First-principles data

When amorphous Zn75In25 oxide is calculated with r2SCAN with HSE06's shift (remark: a learned potential made the glass), the real part of the refractive index at 633 nm is 2.148.
We ran r2SCAN with HSE06's shift on amorphous 64In2O3-36Ga2O3 (mol%) (remark: a learned potential made the glass) and found that its real part of the refractive index at 633 nm is 2.064.
We ran r2SCAN with HSE06's shift on amorphous Si64N36 (ρ = 2.550 g/cm³) (remark: a learned potential made the glass; this method failed a lab check: refractive index) and found that its real part of the refractive index at 633 nm is 3.166.
When amorphous 48.4SnO2–13.7In2O3–27.3ZnO–10.6Al2O3 (mol%) is calculated with r2SCAN with HSE06's shift (remark: a learned potential made the glass), the real part of the refractive index at 633 nm is 2.004.
When amorphous 64.9SnO2-19.6Ga2O3-15.5In2O3 (mol%) is calculated with r2SCAN with HSE06's shift (remark: a learned potential made the glass), the real part of the refractive index at 633 nm is 2.039.
We ran r2SCAN with HSE06's shift on amorphous 71.8SnO2–17.6Ga2O3–10.6GeO2 (mol%) (remark: a learned potential made the glass) and found that its real part of the refractive index at 633 nm is 2.022.
When amorphous Si66Mg26La8 oxide is calculated with r2SCAN with HSE06's shift (remark: a learned potential made the glass), the real part of the refractive index at 633 nm is 1.581.
We ran r2SCAN with HSE06's shift on amorphous 30.3Al2O3–27B2O3–36.1SiO2–6.6La2O3 (mol%) (remark: a learned potential made the glass) and found that its real part of the refractive index at 633 nm is 1.599.
When amorphous B37H30N25C8 (ρ = 2.038 g/cm³) is calculated with r2SCAN with HSE06's shift (remark: a learned potential made the glass; this method failed a lab check: refractive index), the real part of the refractive index at 633 nm is 2.109.
We ran r2SCAN with HSE06's shift on amorphous Si72H20C8 (ρ = 2.200 g/cm³) (remark: a learned potential made the glass; this method failed a lab check: refractive index) and found that its real part of the refractive index at 633 nm is 3.959.
We ran r2SCAN with HSE06's shift on amorphous 59.4SnO2–25HfO2–11.5ZnO–4.2Ga2O3 (mol%) (remark: a learned potential made the glass) and found that its real part of the refractive index at 633 nm is 2.037.
When amorphous In71Al22Zn7 oxide is calculated with r2SCAN with HSE06's shift (remark: a learned potential made the glass), the real part of the refractive index at 633 nm is 2.031.
When amorphous 79.8SnO2–12.4Ga2O3–7.9GeO2 (mol%) is calculated with r2SCAN with HSE06's shift (remark: a learned potential made the glass), the real part of the refractive index at 633 nm is 2.038.
When amorphous 37.9In2O3–40ZnO–11HfO2–11SnO2 (mol%) is calculated with r2SCAN with HSE06's shift (remark: a learned potential made the glass), the real part of the refractive index at 633 nm is 2.099.
When amorphous 68.2SiO2–17.6La2O3–14.1CaO (mol%) is calculated with r2SCAN with HSE06's shift (remark: a learned potential made the glass), the real part of the refractive index at 633 nm is 1.728.
When amorphous B49N30Si14O7 (ρ = 2.915 g/cm³) is calculated with r2SCAN with HSE06's shift (remark: a learned potential made the glass; this method failed a lab check: refractive index), the real part of the refractive index at 633 nm is 2.795.
When amorphous 58.2SnO2–19.1Ga2O3–12.8In2O3–9.9Al2O3 (mol%) is calculated with r2SCAN with HSE06's shift (remark: a learned potential made the glass), the real part of the refractive index at 633 nm is 1.990.
When amorphous 69.3ZnO-30.7In2O3 (mol%) is calculated with r2SCAN with HSE06's shift (remark: a learned potential made the glass), the real part of the refractive index at 633 nm is 2.167.
We ran r2SCAN with HSE06's shift on amorphous 65.3In2O3-34.7SnO2 (mol%) (remark: a learned potential made the glass) and found that its real part of the refractive index at 633 nm is 2.141.
When amorphous 50In2O3–41.3SiO2–8.7Al2O3 (mol%) is calculated with r2SCAN with HSE06's shift (remark: a learned potential made the glass), the real part of the refractive index at 633 nm is 1.894.
We ran r2SCAN with HSE06's shift on amorphous 57.5ZnO–19.4In2O3–17.5SiO2–5.6Al2O3 (mol%) (remark: a learned potential made the glass) and found that its real part of the refractive index at 633 nm is 1.918.
When amorphous 37In2O3-34.2ZnO-28.8SnO2 (mol%) is calculated with r2SCAN with HSE06's shift (remark: a learned potential made the glass), the real part of the refractive index at 633 nm is 2.134.
We ran r2SCAN with HSE06's shift on amorphous 56.1SnO2–18.5In2O3–8.9Ga2O3–16.6ZnO (mol%) (remark: a learned potential made the glass) and found that its real part of the refractive index at 633 nm is 2.074.
We ran r2SCAN with HSE06's shift on amorphous 65.5In2O3–11.5Al2O3–23HfO2 (mol%) (remark: a learned potential made the glass) and found that its real part of the refractive index at 633 nm is 2.043.
We ran r2SCAN with HSE06's shift on amorphous 78ZnO-22MgO (mol%) (remark: a learned potential made the glass) and found that its real part of the refractive index at 633 nm is 1.981.
When amorphous 85.7SnO2–14.3Ga2O3 (mol%) is calculated with r2SCAN with HSE06's shift (remark: a learned potential made the glass), the real part of the refractive index at 633 nm is 2.039.
When amorphous Sn33In30Zn26Ga11 oxide is calculated with r2SCAN with HSE06's shift (remark: a learned potential made the glass), the real part of the refractive index at 633 nm is 2.074.